Simulation summary

At the PBE0-D3(BJ)//ωB97X-D3(BJ) level, the protonolysis reaction SiHCl2NH2(g) + NH3(g) → SiHCl(NH2)2(g) + HCl(g) (remark: the same calculation in ωB97M-V missed its lab check on activation energies; the saddle lies below the separated products) shows a ΔH‡ (298 K, singlet path, vs. separated reactants) of 7.8 kJ/mol.

At the r²SCAN ΔSCF on r²SCAN+rVV10 geometries level, a C atom (in C4H10O3P; bonded to 2 H and 2 C; one of 2 alike) of reacted BuPO3H2 (split into C4H10O3P (on Mo) and H (on O)) on Mo(110)-(2×1)-O (θ = 1/2, 3-fold hollow sites) (coverage 0.55 per nm²) (remark: not checked against measurements; other products may be lower) shows a core-level C 1s binding-energy shift (relative to C bonded to 2 H and 2 C in gaseous BuPO3H2, a mean over 2 such atoms, after adding the adsorbate-free surface's work function) of -0.59 eV, an initial-state part of the C 1s shift (relative to C bonded to 2 H and 2 C in gaseous BuPO3H2, a mean over 2 such atoms, after adding the adsorbate-free surface's work function) of 0.50 eV and a final-state (screening) part of the C 1s shift (relative to C bonded to 2 H and 2 C in gaseous BuPO3H2, a mean over 2 such atoms, after adding the adsorbate-free surface's work function) of -1.09 eV.

At the PBEsol level, polar orthorhombic (Pca21) Hf0.5Zr0.5O2 ((011) film at -3% biaxial strain, one quasi-random Hf16Zr16O64 cell, uniform polarization reversal through the tetragonal structure) (remark: not checked against measurements) shows a polarisation switching barrier of 48.4 meV per formula unit and a Ps = ΔP/2 along the c axis of 59.8 μC/cm2.

According to rev-vdW-DF2, Mo substituted for a single top-layer Si atom at the Si/Ti-terminated (131) face of C54-structured TiSi2 (axes a < b < c) has a height of the molybdenum atom over the uppermost atoms of the pristine surface of -0.18 Å, an off-centre displacement of the molybdenum atom of 0.23 Å, a shortest d(Mo–Ti) of 2.51 Å, a shortest d(Mo–Si) of 2.62 Å, a net Bader charge of Mo of -0.27 e and a maximum host-atom displacement of 0.14 Å.

At the LAK on r²SCAN geometries level, a Ga atom (with a share of the trapped electrons; neighbours O at 1.87, 1.91 and 1.94 Å; nearest metal Zn at 2.46 Å; 1.51 Å from the defect) at an O vacancy with one H 2.1 Å away (charge -1; as H on metal; the missing O was bonded to 1 Ga and 3 Zn; the metals nearest to the vacant site are Ga at 1.5 Å, Zn at 1.7 Å, Zn at 1.8 Å, Zn at 2.0 Å and Zn at 3.3 Å) in amorphous In-Ga-Zn oxide (In:Ga:Zn = 1:1:2) (remark: such values missed their lab check; a learned potential made the glass; it may ionize in a larger cell; metals trap two of the electrons, and in HSE06 such forms are almost never as stable as charge +1; the sign means little, as η is near 1) shows a ⁷¹Ga C_Q of -19.6 MHz and an EFG asymmetry parameter η of 0.89.

According to r²SCAN-D4//ωB97X-D3(BJ), the encounter complex of WBr5 and (CH3)3CNH2 in the gas-phase protolysis yielding W((CH3)3CNH)Br4 and HBr (doublet) (remark: not checked against measurements; strong spin-orbit coupling is left out) has an enthalpy at 298 K with respect to the infinitely separated reactants of -110.7 kJ/mol.

At the PBEsol ΔSCF on r²SCAN geometries level, a W atom (bonded to 1 O at 1.99 Å and 10 W at 2.64 to 3.28 Å; 2.3 Å from the defect's centre; in the electrode's outer plane) at an O vacancy (1.8 Å into the monoclinic HfO2(010) from the electrode's outer plane) in a stack of W(110)/m-HfO2(010)/W(110) MIM structure with 5.6 added oxygen atoms per nm² (remark: atoms' shifts narrowly missed their lab check; one small model of the interface) shows a W 4f7/2 BE (vs. EF, calibrated to one measured line) of 31.37 eV, a ΔBE of W 4f (reference: mean line inside the electrode, defect absent) of 0.23 eV, a ΔE_init(W 4f) relative to the mean binding energy inside the electrode of the defect-free cell of 0.41 eV and a ΔEB(W 4f), final-state component, with zero at the mean line inside the electrode of the defect-free stack of -0.18 eV.

According to PBEsol, randomly distributed Si_Al substitutional defects in copper dialuminide in I4/mcm (2.9 per 100 lattice sites, or 4% of the Al sites) has an RMS atomic displacement from lattice sites of 0.04 Å and a max. principal strain vs. ideal crystal of equal volume, any cell, ±2 % points of 0.7 %.

At the HSE06 level, Ti on Si's site next to interstitial O in 4H-SiC in P63mc (in its lowest form at each charge) (remark: not checked against measurements) shows a relaxation volume (charge state -2, electron reservoir at the VBM) of 14.8 Å³, an Ω_rel for q = -2 with EF at the conduction-band minimum of 14.1 Å³, a strain derivative of the defect formation energy, dE_f/dε, for biaxial tension in the (001) plane, q = -2, EF at the VBM of -331 meV/%, a lowest slope of formation energy vs. tensile strain among defect orientations, uniaxial stress along [100], charge -2, Fermi level at the valence band maximum of -135 meV/% and a formation energy change per unit tensile strain under [100] uniaxial stress, highest value over orientations, q = -2, EF at the valence band maximum of -123 meV/%.

At the HSE06-D3(BJ)//r²SCAN+rVV10 level, the reaction Ge-H* + ZrCp(NMe2)3 → Ge-NMe2* + ZrH(C5H5)(NMe2)2 (ligand's swap with surface hydrogen) on Ge(100) (2×1) surface with two H per dimer, one on each dimer atom (1.28 nm² cell) (remark: not checked against measurements) shows an adsorption energy before reaction (negative if bound) of -0.83 eV, an overall reaction energy, from separated reactants to separated products of 0.66 eV, a reaction energy to the adsorbed product state, referenced to the separated reactants, before desorption of 0.03 eV and an energy cost of desorbing the gaseous product from the surface of 0.64 eV.

At the r2SCAN level, hydrogen interstitial defect in a-In-Sc-O, In/Sc = 5/1 (charge -1, as a hydroxyl whose O is bonded to In at 2.13 Å, In at 2.28 Å, with the next O 2.05 Å from H) (remark: a learned potential made the glass; this method's wavenumbers just missed their lab check) shows an ω(O-H), harmonic stretch of 3652 cm^-1, an O–H bond length of 0.969 Å and a H Bader charge of 0.55 e.

According to PBEsol on HSE06 geometries, the silicon-silicon pair (Si(Hf)–Si(Hf)) in hafnium oxide in Pca21 (charge -1, spin 1/2, about C1 symmetry, nucleus: Si with 6 O at 1.79 to 1.87 Å, part of the defect, 3.12 Å from the atom with the most spin) (remark: this charge is never the stable one; the electron may be partly the host's own; the isotropic part lacks core polarization) has an A_iso(²⁹Si) of -49.1 MHz and an anisotropic part b of the silicon-29 hyperfine interaction (where A∥ = a + 2b) of -1.93 MHz.

According to PBE0-D3(BJ)//ωB97X-D3(BJ), the gas-phase ion-pair formation e⁻ + ScH(tBu)2 → Sc(tBu)2⁺ (rearranged) + H⁻ + e⁻ (remark: not checked against measurements) has a reaction threshold energy from thermochemistry at 0 K of 7.29 eV.

At the optB88-vdW//rev-vdW-DF2 level, cleavage of SiH3CH3* into SiH2CH3* + H* on a Mo3Si(110) slab terminated by Si and pre-covered by 3.7 N(CH3)2 per nm² (1.35 nm² cell) (remark: the same calculation in rev-vdW-DF2 missed its lab check on clean surfaces' barriers; the layer rearranges into a higher form than its reference, and a lower one may exist; the search may have missed a lower arrangement of the layer) shows an activation energy (Ea) relative to the adsorbed reactant state of 0.42 eV, a reverse activation energy relative to the separately adsorbed products of 0.28 eV, a saddle-point energy with respect to the gaseous reactant of -0.66 eV and a coverage-induced shift of the transition-state energy from its clean-surface value, both relative to the gas phase of 0.26 eV.

According to r2SCAN, the (10-10) surface of HfB2 in P6/mmm (AlB2-type structure, 16.3 Å slab, with a stepped cut in a cell of 4.69 × 4.69 Å at 96°, on one of the slab's two faces, for the Hf atom 1.44 Å below the outermost atom) (remark: r2SCAN probably overstates the clean faces' magnetism) has a q_Bader of 1.70 e and a d_min(Hf-B) of 2.315 Å.

According to RPBE//rev-vdW-DF2, CH3OH* → CH2OH* + H*, Al/Cu-terminated η2-CuAl(001), axes b < c < a (remark: not checked against measurements) has a surface reaction energy ΔE, each adsorbate in its own cell of 0.07 eV.